DFT results

monoclinic Pt₂Ni₃Co [P2/m] was studied in DFT (r2SCAN), where its bulk modulus equals 215 GPa.

cubic CuLiTe [F4̄3m] was studied in r2SCAN+rVV10, where its bulk modulus equals 52 GPa.

kesterite ZnCu₂SiTe₄ was studied in DD-RSH-CAM with spin-orbit coupling, where its calculated band gap equals 1.20 eV. Measurements on ZnCu2SiTe4 (stannite, I-42m) find a band gap of 1.47 eV (300 K, direct).

Within DFT (r2SCAN), the (0001) surface of Ba3Rh2O9 [P63/mmc] is found to have an ionization potential of 5.50 eV.

tetragonal Na₂CaC₂O₆(001) [P4̄] was studied in DFT (r2SCAN), where its surface energy equals 0.44 J/m².

monoclinic BeSrBa₂O₄ [P2₁/m] was studied in r2SCAN+rVV10, where its calculated band gap equals 2.90 eV.

trigonal Sc₅GeNb₁₈S₃₆ [P312] was studied in r2SCAN+rVV10, where its net moment equals 0.00 μB per atom.

Within DFT (r2SCAN), trigonal V₂ScO₄ [P3₁] (remark: the magnetic order is undecided) is found to have a largest atomic moment of 2.04 μB, a magnetisation of 0.15 T and a lead of parallel spins over the best other order of -125 meV per magnetic atom.

Within DD-RSH-CAM with spin-orbit coupling, orthorhombic Al₁₂Cd₄BaSe₉S₁₂ [Cmm2] is found to have a calculated band gap of 2.99 eV.

orthorhombic AlAc₃O₆(221) [Cmc2₁] was studied in DFT (r2SCAN) (remark: may be polar), where its surface energy equals 0.98 J/m².

Within r2SCAN+rVV10, rhombohedral AlAuS₂ [R3̄m] is found to have a net moment of 0.00 μB per atom.

Within DFT (r2SCAN), monoclinic Pt₅IrNi₂Si₈ [Cm] (no spin) is found to have an energy of formation of -0.66 eV per atom.

monoclinic Nb₃InCa₂O₁₀ [P2₁/m] was studied in DFT (r2SCAN), where its net moment equals 0.00 μB per atom.

The (10-10) surface of ScNbN2 [P63/mmc] was studied in learned potential, on a structure that it relaxed and DFT didn't, where its adsorption energy of CO by a learned potential, on a structure that it relaxed and DFT didn't equals -1.56 eV.

Within r2SCANh, Sr7PdSn8O24 [P4mm] is found to have a density of 6.43 g/cm³ and an energy above competing phases of 48 meV/atom.

Within DFT (r2SCAN), Gd3LuTi4O14 [C2] is found to have an energy of formation of -3.59 eV per atom.

Within r2SCAN+U, triclinic TiCu₃O₄(121̄) [P1̄] (on: cation) is found to have an adsorption energy of CO on a metal or metalloid ion of -0.53 eV.

Within r2SCAN+rVV10, the (112) surface of Ru4ZnGa2Sn [P4/mmm] is found to have a work function of 4.73 eV.

monoclinic Ca₂N₃ [C2/m] (no spin) was studied in DFT (r2SCAN), where its density equals 2.71 g/cm³, its cohesive energy equals 4.36 eV/atom and its states at Fermi level equals 0.351 per eV per atom.

Within DFT (r2SCAN), tetragonal Sn₂AgTe₃(001) [P4/mmm] is found to have a surface energy of 0.23 J/m².

monoclinic Zr₈C₅O₄ [P2₁/m] was studied in DFT (r2SCAN), where its energy of formation equals -1.92 eV per atom.

Pt2B [P-3m1] was studied in r2SCAN+D4, where its energy of formation equals -0.18 eV per atom.

tetragonal BiOI [P4/nmm] was studied in an optimally tuned hybrid (PBE-based), where its tuned share of exact exchange at short range equals 34.4 % and its spread of the Wannier function that it's tuned on equals 3.28 Å².

Within DFT (r2SCAN), tetragonal NiYGe [I4₁md] is found to have a bulk modulus of 111 GPa.